When tetragonal TaN (space group I4_1md) is calculated with r2SCAN meta-GGA, the G_H is 270.5 GPa, the VRH-averaged elastic modulus E is 648.5 GPa, the elastic modulus C11 is 782.1 GPa, the elastic modulus C12 is 165.9 GPa, the elastic modulus C13 is 156.8 GPa and the elastic modulus C33 is 708.7 GPa. When TaN (hcp) is measured, the Young's modulus is 575.6 GPa.
We ran SevenNet-l3i5 (machine-learned potential) on a neutral O vacancy (site 1 of 3) in Ta2O5 (space group Pbam) (28-atom cell, O-rich) and found that its formation enthalpy is 6.0 eV.